DFT results

compound	case	functional	remark	0 K thermochemical threshold energy [eV]
dissociative electron ionisation of an isolated IrClBr molecule giving neutral IrCl, Br⁺ and 2 outgoing electrons	-	PBE0-D3(BJ)//ωB97X-D3(BJ)	not checked against measurements; includes a large, rough spin-orbit shift	15.27
production of NF2⁻ plus CF3 by dissociative attachment of a free electron to vapor-phase CF3NF2	parent molecule: pentafluoromethylamine	CCSD(T)//ωB97X-D3(BJ)	not checked against measurements	1.66
gas-phase dissociative electron attachment e⁻ + AsH2Ph → AsHPh⁻ + H	-	ωB97M-V//ωB97X-D3(BJ)	not checked against measurements	1.57
the gas-phase dissociative ionization e⁻ + Rh(CO)3 → Rh(CO)2 + CO⁺ + 2 e⁻	-	B2GP-PLYP-D3(BJ)//ωB97X-D3(BJ)	not checked against measurements	15.48
dissociative ionization of gas-phase MoHF4 by electron impact to give MoF4⁺ + H + 2e⁻	-	PBE0-D3(BJ)//ωB97X-D3(BJ)	not checked against measurements	11.15
gas-phase dissociative ionization e⁻ + AsMe3 → AsMe2 + CH3⁺ + 2 e⁻	-	PBE0-D3(BJ)//ωB97X-D3(BJ)	not checked against measurements	12.68
the gas-phase ion-pair formation e⁻ + RhOF2 → RhOF⁺ + F⁻ + e⁻	-	PBE0-D3(BJ)//ωB97X-D3(BJ)	not checked against measurements	10.31
formation of the ReO2F⁺/F⁻ ion pair in electron collisions with free ReO2F2 molecules	-	PBE0-D3(BJ)//ωB97X-D3(BJ)	not checked against measurements	11.14
gas-phase dissociative electron attachment e⁻ + Ni(CO)3(NMe3) → Ni(CO)2(NMe3)⁻ + CO	-	B2GP-PLYP-D3(BJ)//ωB97X-D3(BJ)	not checked against measurements; the double hybrid and the other functionals disagree; spin-contaminated	3.63
gas-phase dissociative electron attachment e⁻ + SiH3(OtBu) → SiH3 + OtBu⁻	-	PBE0-D3(BJ)//ωB97X-D3(BJ)	not checked against measurements	2.81
gas-phase dissociative ionization e⁻ + AsCl2(NHMe) → AsCl(NHMe) + Cl⁺ + 2 e⁻	-	CCSD(T)//ωB97X-D3(BJ)	not checked against measurements	16.22
gas-phase negative ion formation via e⁻ + IrCl2Br2 → IrCl2Br + Br⁻	-	CCSD(T)//ωB97X-D3(BJ)	not checked against measurements; a ground state's spin is unsure	-1.58